Calculated properties

[PET-OMAD-S (machine-learned potential)] In2Al5As5Sb2 [R3m, #160]: wavenumber of the lowest-lying optical phonon at the Brillouin zone centre (negative if imaginary) = 18.82 cm⁻¹
[CHGNet 0.3.0 (machine-learned potential)] CoZn [P-6m2], +2.25% biaxial strain in the (0001) plane, other dimensions held: wavenumber of the lowest-lying optical phonon at the Brillouin zone centre (negative if imaginary) = 109.7 cm⁻¹
[PBEsol] ordered Cd0.5Hg0.5S0.5Se0.5 [R3m, #160], [0001] axis strained uniaxially by -1.5%: wavenumber of the lowest-lying optical phonon at the Brillouin zone centre (negative if imaginary) = 26.86 cm⁻¹
[MACE-MPA-0 (machine-learned potential)] Hf2ZrNbO8 [Pmm2, #25]: wavenumber of the lowest-lying optical phonon at the Brillouin zone centre (negative if imaginary) = 54.31 cm⁻¹
[PBE+D3] zinc silicon nitride (ZnSiN2) [R3m, #160]: wavenumber of the lowest-lying optical phonon at the Brillouin zone centre (negative if imaginary) = 166.0 cm⁻¹
[PBE] Cd2AsBr [P3m1]: wavenumber of the lowest-lying optical phonon at the Brillouin zone centre (negative if imaginary) = 31.12 cm⁻¹
[PET-OMAD-S (machine-learned potential)] PtS [P42/mmc]: wavenumber of the lowest-lying optical phonon at the Brillouin zone centre (negative if imaginary) = 105.8 cm⁻¹
[PET-OMat-S (machine-learned potential)] K5AgTe3 [P-62m, #189]: wavenumber of the lowest-lying optical phonon at the Brillouin zone centre (negative if imaginary) = 23.78 cm⁻¹
[Stillinger-Weber (force field)] HgZnS2 [P3m1], -3.6% biaxial strain in the (0001) plane, other dimensions held: wavenumber of the lowest-lying optical phonon at the Brillouin zone centre (negative if imaginary) = 85.73 cm⁻¹
[PBEsol] ordered CuIn0.5Ga0.5O2 [P-3m1, #164], +1.12% [1-100]/[0001] shear strain: wavenumber of the lowest-lying optical phonon at the Brillouin zone centre (negative if imaginary) = 41.05 cm⁻¹
[PET-MAD-S 1.6 (machine-learned potential)] HgZnSSe [P3m1], +1.6% biaxial strain in the (0001) plane: wavenumber of the lowest-lying optical phonon at the Brillouin zone centre (negative if imaginary) = 19.83 cm⁻¹
[PET-OMat-S+D3(BJ) (machine-learned potential)] ordered GaTe0.5Se0.5, two-dimensional (2D) nanosheet, +1.5% uniaxial strain along the shortest lattice vector: wavenumber of the lowest-lying optical phonon at the Brillouin zone centre (negative if imaginary) = 45.43 cm⁻¹
[PBEsol] ScGaO3 [R3c, #161], at the lattice parameters of ScAlO3: wavenumber of the lowest-lying optical phonon at the Brillouin zone centre (negative if imaginary) = 203.0 cm⁻¹, average electronic part of the relative permittivity = 4.561, isotropically averaged refractive index n(λ → ∞) = 2.136, ne − no = -0.081
[r2SCAN] ordered Cd0.5Hg0.5S0.5Te0.5 [R3m, #160]: wavenumber of the lowest-lying optical phonon at the Brillouin zone centre (negative if imaginary) = 20.91 cm⁻¹
[MACE-MPA-0 (machine-learned potential)] TiWRu2 [P4/mmm, #123]: wavenumber of the lowest-lying optical phonon at the Brillouin zone centre (negative if imaginary) = 98.88 cm⁻¹
[PBEsol] niobium(IV) telluride (NbTe2), two-dimensional (2D) nanosheet: wavenumber of the lowest-lying optical phonon at the Brillouin zone centre (negative if imaginary) = 92.72 cm⁻¹
[SevenNet-l3i5+D3(BJ) (machine-learned potential)] ordered AlTe0.25Se0.25S0.5 [P3m1, #156], (0001) plane strained biaxially by +1.5%: wavenumber of the lowest-lying optical phonon at the Brillouin zone centre (negative if imaginary) = 21.80 cm⁻¹
[MACE-MPA-0 (machine-learned potential)] CuW [P4/mmm, #123]: wavenumber of the lowest-lying optical phonon at the Brillouin zone centre (negative if imaginary) = 134.8 cm⁻¹
[PBEsol] LuScAl2O6 [Imm2, #44], at the lattice parameters of LaScAl2O6: wavenumber of the lowest-lying optical phonon at the Brillouin zone centre (negative if imaginary) = -75.84 cm⁻¹, average electronic part of the relative permittivity = 4.406, isotropically averaged refractive index n(λ → ∞) = 2.099
[LDA] strontium monoxide (SrO) [P4/nmm, #129]: wavenumber of the lowest-lying optical phonon at the Brillouin zone centre (negative if imaginary) = 134.6 cm⁻¹
[PBE] orthorhombic barium metatitanate: wavenumber of the lowest-lying optical phonon at the Brillouin zone centre (negative if imaginary) = -49.61 cm⁻¹, average electronic part of the relative permittivity = 5.559, isotropically averaged refractive index n(λ → ∞) = 2.358; vs measured: refractive index = 2.395 (orthorhombic, at 589 nm, least principal value); BaTiO3 (P4mm): electronic permittivity = 5.8 (square of refractive index)
[MACE-MPA-0 (machine-learned potential)] Zn3SiS [P3m1, #156]: wavenumber of the lowest-lying optical phonon at the Brillouin zone centre (negative if imaginary) = 34.25 cm⁻¹
[PET-OMAD-S (machine-learned potential)] GaAl2 [I4/mmm, #139]: wavenumber of the lowest-lying optical phonon at the Brillouin zone centre (negative if imaginary) = 82.00 cm⁻¹
[PBE] BaCa2PbO [P4/mmm, #123], (100) plane strained biaxially by +1%: wavenumber of the lowest-lying optical phonon at the Brillouin zone centre (negative if imaginary) = 38.25 cm⁻¹